Computed values

Task: estimate the HSE (33% exact exchange) defect energies in mass action result for GaSb containing 10^19.33 Zn atoms/cm³, grown at 700 °C and anion richness 1 (0 = anion-poor, 1 = anion-rich).
Answer: log10 of the holes per cm³ 19.33, log10 of the compensating charge per cm³ 16.86 and supersaturation -0.651 eV